{"formula": "polar orthorhombic (Pca21) HfO2 with uncompensated vacancies on 3.12% of the O sites", "case": "stress-free, Hf32O62 cell, lowest unconstrained path found for polarization reversal in 32 formula units", "xc": "r2SCAN+rVV10", "remark": "not checked against measurements; may be too low; a path that begins at a vacancy wasn't tried", "ferroelectric switching barrier [meV per formula unit]": 60.3}
{"formula": "polar orthorhombic (Pca21) Hf0.5Zr0.5O2 with Lu on 12.5% of the cation sites and Nb on 12.5% of the cation sites", "case": "cell relaxed to zero stress, single Hf12Zr12Lu4Nb4O64 SQS, lowest-energy polarization inversion path found with no imposed uniformity, 32 f.u.", "xc": "HSE06 on r2SCAN+rVV10 geometries", "remark": "not checked against measurements", "ferroelectric switching barrier [meV per formula unit]": 23.6}
{"formula": "ZrO2 (polar orthorhombic Pca2₁) doped with Be on 3.12% of the cation sublattice and charge-balanced by vacancies on 1.56% of O sites", "case": "stress-free, single Zr31BeO63 special quasirandom structure, collective polarization reversal through the Pbcm intermediate with oxygen crossing the cation planes", "xc": "r2SCAN+rVV10", "remark": "not checked against measurements", "ferroelectric switching barrier [meV per formula unit]": 135.4, "ΔE(reversed − initial), same dopant site occupancy [meV per formula unit]": 13.3, "c-axis spontaneous polarization, half the polarization change on switching [μC cm⁻²]": 70.2}
{"formula": "polar orthorhombic Hf0.5Zr0.5O2 (space group Pca2₁)", "case": "(001)-oriented film at +3% epitaxial strain, biaxial, one Hf16Zr16O64 special quasirandom structure, uniform switching through the Pbcm phase, oxygen ions passing through the cation planes", "xc": "r2SCAN+rVV10", "remark": "not checked against measurements", "ferroelectric switching barrier [meV per formula unit]": 158.2, "c-axis spontaneous polarization, half the polarization change on switching [μC cm⁻²]": 73.3}
{"formula": "wz-Al0.75Sc0.25N with a cation-site B concentration of 8.33%", "case": "(0001) film, +3% biaxial strain, one Al32Sc12B4N48 SQS, lowest-barrier unconstrained switching path found, 48 f.u.", "xc": "PBEsol", "remark": "not checked against measurements", "ferroelectric switching barrier [meV per formula unit]": 30.5}
{"formula": "HfO2 (polar orthorhombic Pca2₁) doped with Pb on 6.25% of the cation sublattice and charge-balanced by vacancies on 3.12% of O sites", "case": "stress-free, single Hf30Pb2O62 special quasirandom structure, collective polarization reversal through the Pbcm intermediate with oxygen crossing the cation planes", "xc": "HSE06 on r2SCAN+rVV10 geometries", "remark": "not checked against measurements", "ferroelectric switching barrier [meV per formula unit]": 170.2}
{"formula": "polar orthorhombic (Pca21) ZrO2 with Ce on 3.12% of the cation sites", "case": "stress-free, one quasi-random Zr31CeO64 cell, uniform polarization reversal with the polar and spacer layers swapping roles", "xc": "HSE06 on r2SCAN+rVV10 geometries", "remark": "not checked against measurements", "ferroelectric switching barrier [meV per formula unit]": 36.1}
{"formula": "polar orthorhombic (Pca21) Hf0.5Zr0.5O2 with Sr on 3.12% of the cation sites and compensating vacancies on 1.56% of the O sites", "case": "stress-free, one quasi-random Zr16Hf15SrO63 cell, uniform polarization reversal with oxygen crossing the cation planes, through Pbcm", "xc": "LDA", "remark": "not checked against measurements", "ferroelectric switching barrier [meV per formula unit]": 145.0, "ΔE(reversed − initial), same dopant site occupancy [meV per formula unit]": 0.5, "c-axis spontaneous polarization, half the polarization change on switching [μC cm⁻²]": 65.0}
{"formula": "Ge-alloyed polar Pca2₁ ZrO2 with Ge on 6.25% of cation sites", "case": "(001) film, -1% biaxial strain, one Zr30Ge2O64 SQS, lowest-barrier unconstrained switching path found, 32 f.u.", "xc": "LDA", "remark": "not checked against measurements; the path passes a structure below both polar states", "ferroelectric switching barrier [meV per formula unit]": 6.3}
{"formula": "HfO2 (polar orthorhombic, Pca2_1) with Ce on 6.25% of cation sites, dopants filling adjacent cation planes in turn, the planes perpendicular to the orthorhombic c axis of the polar phase", "case": "Hf30Ce2O64 cell at zero stress, coherent polarization reversal in which polar layers become spacers and vice versa", "xc": "r2SCAN", "remark": "not checked against measurements; another path to the same state is lower", "ferroelectric switching barrier [meV per formula unit]": 55.8}
{"formula": "wz-Ga0.75Sc0.25N with a cation-site Al concentration of 16.7%", "case": "σ = 0, Ga28Sc12Al8N48 SQS (one configuration), homogeneous P reversal, wurtzite → h-BN-like → inverted wurtzite", "xc": "r2SCAN", "remark": "not checked against measurements", "ferroelectric switching barrier [meV per formula unit]": 248.1, "ΔE(reversed − initial), same dopant site occupancy [meV per formula unit]": 1.1}
{"formula": "Mg/Zr co-substituted wurtzite GaN with cation-site fractions of 25% Mg and 25% Zr", "case": "cell relaxed to zero stress, single Ga24Mg12Zr12N48 SQS, lowest-energy polarization inversion path found with no imposed uniformity, 48 f.u.", "xc": "PBEsol", "remark": "not checked against measurements", "ferroelectric switching barrier [meV per formula unit]": 64.3}